CCSD(T)//ωB97X-D3(BJ) gives the gas-phase dissociation SiH2(OEt)2 → SiH2(OEt) + OEt (remark: not checked against measurements; a structure keeps a stray imaginary mode) a bond dissociation energy at 0 K of 5.10 eV.

harmonic transition-state theory on r2SCAN+rVV10//rev-vdW-DF2 gives the reaction CH* + O* → OH* + C* on Rh(111) (remark: the same calculation in rev-vdW-DF2 missed its lab check on barriers; the slab's lower magnetic state isn't used) a log10 of the forward reaction rate per site in s⁻¹ at unit coverages and 200 °C of -6.1, a log10 of the forward reaction rate per site in s⁻¹ at unit coverages and 300 °C of -2.7, a log10 of the forward reaction rate per site in s⁻¹ at unit coverages and 400 °C of -0.3 and a log10 kb (s⁻¹ per site, unit coverages) at 300 °C of 0.9.

r²SCAN predicts that wurtzite AlN with 16.7% Ca and 16.7% Si on the cation sublattice (stress-free, one Al₃₂Ca₈Si₈N₄₈ SQS, homogeneous ferroelectric reversal along the path through the layered-hexagonal nonpolar reference) (remark: not checked against measurements) has a ferroelectric switching barrier of 330.4 meV per formula unit, a ΔE(reversed − initial), same dopant site occupancy of -8.0 meV per formula unit and a spontaneous polarization Ps (half the switched charge along c) of 127.2 μC cm⁻².

GGA-PBEsol predicts that a 2-atom Pt cluster on bare β-Mo₂N(001) (minimum-energy surface-parallel geometry) (remark: the flat form may be barely stable, or a saddle) has a shortest Pt-Pt distance in the cluster of 2.46 Å, a shortest bond length to surface Mo of 2.55 Å, a Q_Bader of the cluster of -0.80 e, a cluster net spin magnetic moment from Hirshfeld analysis of 0.0 μB and an E_adh (vs. isolated cluster at its as-adsorbed geometry, positive if bound) of 7.32 eV.

rev-vdW-DF2//r2SCAN+rVV10 predicts that the reaction Hf(NEtMe)4 → Hf(NEtMe)3* + NEtMe* (Hf(NEtMe)4 = tetrakis(ethylmethylamido)hafnium) on unpassivated a-HfO₂ slab without adsorbates (supercell area of 1.19 nm²) (remark: not checked against measurements; one patch of a glass that a learned potential made) has a reaction energy before product desorption, relative to the separated reactants, with the surface annealed of -3.83 eV.

r2SCAN+rVV10 gives a top Zn atom (originally bonded to 4 F and 1 O) carrying 2 CH3 (the surface has 2 F fewer) on surface-fluorinated wurtzite ZnO(101̄0), θ(F) = 11.9 nm⁻² (cell area 1.34 nm²) (remark: a state may be metastable; the surface is metastable, as it has a lower form) a q_Bader(Zn) of 0.89 e, a sum of the Bader charges of the ligands of -0.68 e, an outward movement of the Zn atom of 1.61 Å and a remaining surface coordination of the Zn atom, ligands excluded of 0.0.

ωB97M-V/SMD//B3LYP-D4 with no outer waters predicts that [Ca(C₂H₄NO₂)(H₂O)₅]⁺ in aqueous solution (pentagonal bipyramidal, singlet, ligand bound by 2 carboxyl O; ligand, in any protonation state: glycinate) has a highest occupied orbital eigenvalue εH of -9.308 eV, an ε_LUMO (orbital may be diffuse) of 0.390 eV, an implicit solvation energy of -341.4 kJ mol⁻¹ and a magnitude of the dipole moment with the center of mass as origin of 15.10 D.

r2SCAN+rVV10 gives OH adsorbed on Si0.5Ge0.5(100), with OH on each dimer's Si and H on its Ge, on alternate sides of the row (coverage 0.82 per nm², intact) (remark: one random arrangement of the alloy; a bond of the surface opens) a Q_Bader(adsorbate), net of -0.84 e, a ΔE_vac on adsorption of 0.17 eV and an unsigned net spin moment of the adsorbate by Hirshfeld population analysis of 0.00 μB.

PBEsol ΔSCF on r2SCAN+rVV10 geometries gives an O atom (bonded to C; accepting an H bond from N, accepting an H bond from O) of intact adsorbed hexafluoroacetylacetone (enol) on β-Si₃N₄(0001) (6.0 NH₂/nm², 6.0 NH/nm²) (coverage 0.67 × 10¹⁴ cm⁻²) (remark: not checked against measurements; at best metastable, as a reacted form is lower) a core-level O 1s binding-energy shift (relative to O bonded to C in gaseous Hhfac) of -4.33 eV.

scalar-relativistic MP2 predicts that an isolated Mg⁰–Ta⁰ atom pair (lowest electronic state found, relative to the separated-atom limit) (remark: not checked against measurements) has an interaction potential at an internuclear distance of 0.6 Å of 687.3 eV, an interaction potential at an internuclear distance of 0.7 Å of 397.1 eV and an interaction potential at an internuclear distance of 0.8 Å of 245.8 eV.

ωB97X-D3(BJ) predicts that the abstraction reaction WOF₄ + CH₃ → WOF₃ + CH₃F in the gas phase has a length of the newly formed C–F bond in the second product of 1.39 Å, a BO_Mayer(C–F) of the new bond in product 2 of 0.86 and a C Hirshfeld charge (product 2) of -0.01 e.

RPA@PBEsol//r2SCAN+rVV10 gives the reaction O(surface) + 2 HF(g) → 2 F(surface) + H2O(g) on initially bare amorphous Al2O3, after replacing 0.9 O per nm² by 2 F each (1.11 nm² cell) (remark: not checked against measurements; a rebuilt layer, which a real surface needn't reach; one patch of a glass that a learned potential made; the slab may be too thin) a coverage-averaged reaction energy, 0 → this coverage of -2.96 eV.